First-principles data

| crystal | symmetry | case | method | remark | result |
|---|---|---|---|---|---|
| SiO$_{2}$/Si(001) stack | - | O atom (bonded to 2 Si at 1.60 to 1.62 Å with an angle of 163°; 2.7 Å from the defect's centre; 3.8 Å into the amorphous SiO2 from the interface) at a Si dangling bond (backed by three O) with added CH3 (charge 0; 2.8 Å into the amorphous SiO2 from the interface) in a stack | PBEsol ΔSCF on HSE06 geometries | atoms' shifts narrowly missed their lab check; one small model of the interface | O 1s BE shift vs. the same atom without the defect -0.20 eV; O 1s initial-state shift referenced to the same atom without the defect -0.18 eV; final-state component of the O 1s CLS vs. the same atom in the defect-free cell -0.02 eV |
| amorphous Al$_{2}$O$_{3}$ film on amorphous InGaZn$_{4}$O$_{7}$ | - | O atom (bonded to 1 Ga at 1.89 Å and 3 Zn at 1.91 to 2.08 Å; 2.9 Å from the defect's centre; 3.8 Å into the amorphous InGaZn4O7 from the interface) at an O vacancy (charge 0; 1.0 Å into the amorphous InGaZn4O7 from the interface) in a stack | HSE06 ΔSCF | atoms' shifts narrowly missed their lab check; one small model of the interface; includes a wider rearrangement of the stack; atoms move off their sites | O 1s CLS vs. mean BE inside defect-free a-InGaZn$_{4}$O$_{7}$ 0.41 eV |
| amorphous SiO2 on amorphous InGaZnO4 | - | O atom (bonded to 1 Ga at 1.92 Å, 2 Zn at 2.09 to 2.12 Å and 1 In at 2.17 Å; 2.8 Å from the defect's centre; 4.4 Å into the amorphous InGaZnO4 from the interface) at an O vacancy (charge 0; 2.2 Å into the amorphous InGaZnO4 from the interface) in a stack | r²SCAN ΔSCF on HSE06 geometries | atoms' shifts narrowly missed their lab check; one small model of the interface | O 1s CLS vs. mean BE inside defect-free a-InGaZnO$_{4}$ 0.30 eV |
| hafnon (hafnium silicate) | - | B on the Si site adjacent to H at an interstitial site, charge 0, atom: O with 1 H at 0.97 Å, 2 Hf at 2.10 to 2.21 Å and 1 B at 2.26 Å, 1.0 Å from the defect | HSE06 ΔSCF on r²SCAN geometries | such values missed their lab check | O 1s core-level binding energy shift from the defect-free crystal 0.38 eV |
| o-Hf$_{0.5}$Zr$_{0.5}$O$_{2}$(100) on a-SiO$_{2}$ | - | O atom (bonded to 1 Si at 1.61 Å and 1 Zr at 2.04 Å with an angle of 104°; 4.4 Å from the defect's centre; 0.3 Å into the amorphous SiO2 from the interface) at an O vacancy with 2 Al in place of Zr and Hf beside it (charge -2; 0.8 Å into the orthorhombic Hf0.5Zr0.5O2 from the interface) in a stack | r²SCAN ΔSCF on HSE06 geometries | atoms' shifts narrowly missed their lab check; one small model of the interface; the alloy is an ordered stand-in; includes a wider rearrangement of the stack; atoms move off their sites; includes this model's interface dipole | O 1s binding-energy shift relative to the defect-free orthorhombic Hf$_{0.5}$Zr$_{0.5}$O$_{2}$ mean line -0.57 eV |
| monoclinic hafnium oxide | - | S on the O site adjacent to Sc on the Hf site, charge +1, on the O site with 3 Hf at 2.04 to 2.14 Å, atom: O with 1 S at 1.70 Å, 2 Hf at 2.14 to 2.22 Å and 1 Sc at 2.27 Å, 1.7 Å from the defect | r²SCAN ΔSCF | such values missed their lab check | oxygen 1s core-electron binding energy minus its value at the same site in the defect-free lattice 2.20 eV; O 1s binding energy minus its site-averaged value in the defect-free lattice 1.96 eV; O 1s BE shift due to initial-state effects, relative to the same lattice site in the pristine bulk 2.35 eV; final-state term of the O 1s CLS (referenced to the equivalent site in the defect-free bulk) -0.15 eV |
| amorphous Ga-Zn mixed oxide with a molar Ga-to-Zn ratio of 5:1 | - | O atom (of a hydroxyl; neighbours Ga at 1.94 Å (which has 3 O), Ga at 2.03 Å (6 O), Zn at 2.10 Å (5 O); H at 1.019 Å; 1.02 Å from the defect) at interstitial H (charge -1; as a hydroxyl; nearest metals Zn at 2.5 Å, Ga at 2.5 Å, Ga at 2.6 Å, Ga at 2.6 Å and Ga at 2.8 Å) | LAK ΔSCF on r²SCAN geometries | a learned potential made the glass; metals trap two of the electrons; without the cell's charged background, about 0.2 eV higher per unit of positive charge | O 1s XPS binding energy shift vs. the mean over O atoms in the defect-free film 0.57 eV |
| amorphous HfO$_{2}$ film on amorphous InGa$_{3}$Zn$_{2}$O$_{8}$ | - | O atom (bonded to 1 H at 0.96 Å, 1 Zn at 1.99 Å, 1 In at 2.17 Å and 1 Hf at 2.36 Å; bonded to the added H; 0.1 Å into the amorphous InGa3Zn2O8 from the interface) at a Ga vacancy with added 2 H (charge +2; spin moment 1 μB; 2.3 Å into the amorphous InGa3Zn2O8 from the interface) in a stack | HSE06 ΔSCF | atoms' shifts narrowly missed their lab check; one small model of the interface; the mean of any spin-split line; includes a wider rearrangement of the stack; an unsure alignment; atoms move off their sites; the passivant doesn't stay bonded at the defect | O 1s BE shift vs. the same atom without the defect 2.43 eV |
| TiN(111)/Hf$_{0.5}$Zr$_{0.5}$O$_{2}$ (orthorhombic)/TiN(111) + 5.6 O/nm² | - | O atom (bonded to 2 Hf at 2.01 to 2.63 Å, 1 Zr at 2.13 Å and 1 La at 2.26 Å; bonded to the added La; 4.0 Å into the orthorhombic Hf0.5Zr0.5O2 from the electrode's outer plane that the polarization points away from) at La on Zr's site (2.9 Å into the orthorhombic Hf0.5Zr0.5O2 from the electrode's outer plane that the polarization points away from) in a stack | PBEsol ΔSCF on r²SCAN geometries | atoms' shifts narrowly missed their lab check; one small model of the interface; the oxide has a head-to-head domain wall; the shift's zero is unsure by a few tenths of an eV | O 1s core-level shift from the average 3–5.5 Å-from-metal line of undefected orthorhombic Hf$_{0.5}$Zr$_{0.5}$O$_{2}$ -0.63 eV; initial-state part of the O 1s shift (relative to the mean line 3 to 5.5 Å from the metal in the orthorhombic Hf0.5Zr0.5O2 without the defect) -0.70 eV; final-state (screening) part of the O 1s shift (relative to the mean line 3 to 5.5 Å from the metal in the orthorhombic Hf0.5Zr0.5O2 without the defect) 0.07 eV |
| amorphous Ga-Zn mixed oxide with a molar Ga-to-Zn ratio of 2:1 | - | O atom (neighbours Ga at 1.84 Å (which has 4 O), Ga at 1.86 Å (4 O), Zn at 1.96 Å (4 O)), defect-free, quenched sample 5 | HSE06 ΔSCF on r²SCAN geometries | not checked against measurements; a learned potential made the glass | O 1s XPS binding energy shift vs. the mean over O atoms in the defect-free film 0.17 eV |
| amorphous In-Zn mixed oxide with a molar In-to-Zn ratio of 1:3 | - | O atom (neighbours Zn at 1.94 Å (which has 4 O), Zn at 2.00 Å (3 O), Zn at 2.00 Å (4 O), Zn at 2.13 Å (4 O); 2.59 Å from the defect) at an O vacancy (charge 0; the missing O was bonded to 4 Zn; nearest metals Zn at 1.6 Å, Zn at 1.8 Å, Zn at 1.9 Å, Zn at 2.1 Å and Zn at 3.5 Å) | r²SCAN ΔSCF | not checked against measurements; a learned potential made the glass | O 1s XPS binding energy shift vs. the mean over O atoms in the defect-free film 0.24 eV |
| amorphous In-Ga-Zn oxide (In:Ga:Zn = 1:2:1) | - | O atom (neighbours Ga at 1.83 Å (which has 4 O), Zn at 1.97 Å (5 O), In at 2.05 Å (5 O); 3.6 Å from the defect) at an O vacancy (charge 0; the missing O was bonded to 2 Ga and 2 Zn; nearest metals Ga at 1.3 Å, Zn at 1.8 Å, Zn at 2.0 Å, Ga at 2.4 Å and Ga at 3.2 Å) | HSE06 ΔSCF on r²SCAN geometries | not checked against measurements; a learned potential made the glass; includes a lasting rearrangement of the glass | O 1s XPS binding energy shift vs. the mean over O atoms in the defect-free film 0.21 eV |
| Mo(110)/a-SiO$_{2}$/Mo(110) (+1.8 O/nm²) | - | O atom (bonded to 1 Si at 1.66 Å and 3 Mo at 2.20 to 2.33 Å; 3.7 Å from the defect's centre; 1.7 Å into the amorphous SiO2 from the electrode's outer plane) at interstitial C (0.3 Å outside the electrode's outer plane) in a stack | LAK ΔSCF on r²SCAN geometries | atoms' shifts narrowly missed their lab check; one small model of the interface; the stack has a lower, rebuilt form | O 1s BE shift vs. the same atom without the defect 0.74 eV |
| Al$_{2}$O$_{3}$/Si(001) stack | - | O atom (bonded to 2 Si at 1.65 Å with an angle of 149°; 3.5 Å from the defect's centre; 0.2 Å into the Si from the interface) at an O vacancy (charge 0; 2.8 Å into the amorphous Al2O3 from the interface) in a stack | HSE06 ΔSCF | atoms' shifts narrowly missed their lab check; one small model of the interface | O 1s BE shift vs. the same atom without the defect -0.08 eV |
| cubic Y2O3 | Ia-3 | Zr on Y's site next to Zr on Y's site, charge 0, on the Y site with 6 O at 2.25 to 2.33 Å, atom: O with 2 Zr at 2.15 Å and 2 Y at 2.26 to 2.33 Å, 2.2 Å from the defect | PBEsol ΔSCF on r²SCAN geometries | such values missed their lab check | O 1s core-level binding energy shift from the defect-free crystal 0.42 eV |
| amorphous HfO$_{2}$ on single-layer MoS$_{2}$ | - | O atom (bonded to 3 Hf at 2.07 to 2.24 Å; 0.0 Å from the defect's centre; 1.5 Å into the amorphous HfO2 from the interface) at an O dangling bond (backed by three Hf) (charge -1; 1.5 Å into the amorphous HfO2 from the interface) in a stack | HSE06 ΔSCF on HSE06+D3(BJ) geometries | atoms' shifts narrowly missed their lab check; one small model of the interface | O 1s CLS vs. mean BE inside defect-free a-HfO$_{2}$ -1.24 eV |